## Fe$_{13}$Ge$_{3}$ (space group Pm$\bar{3}$m, No. 221), Mg$_{\mathrm{Fe}}$ defect (site 2 of 4), 1 in 26
r2SCAN results
substitution energy: 1.34 eV

## Zr$_{2}$BTe (space group P6$_{3}$/mmc, No. 194), V$_{\mathrm{B}}^{×}$ defect, 32-atom cell, from the pure elements
MS-PBEl results
remark: doubtful: it includes the strain energy of another functional's geometry
defect formation energy: 1.79 eV